DFT results

Compound & System & Functional & Remark & Result \\
\hline
MoSSe/MoSSe bilayer whose lower layer has its S side up and upper layer its S side down (Se-Mo-S then S-Mo-Se from the bottom), sliding from AbA BcB to AbA CaC & out-of-plane pressure of 1 GPa, stacking labeled bottom to top, anions in uppercase & optB86b-vdW & the same calculation in r2SCAN+rVV10 missed its lab check; sensitive to the choice of valence shells & width of a shear domain wall (Frenkel-Kontorova model) 3.22 nm \\
polar orthorhombic (Pca21) ZrO2 with Ti on 12.5% of the cation sites & (111) film at 0% biaxial strain, one quasi-random Zr28Ti4O64 cell, uniform polarization reversal with oxygen crossing the cation planes, through Pbcm & r²SCAN+rVV10 & not checked against measurements & switching barrier 105.7 meV per formula unit; energy of the reversed state relative to the start, with the dopants left in place 0.1 meV per formula unit; spontaneous polarization (half the charge switched along c) 70.9 μC/cm²; spontaneous polarization (normal to the film) 41.3 μC/cm² \\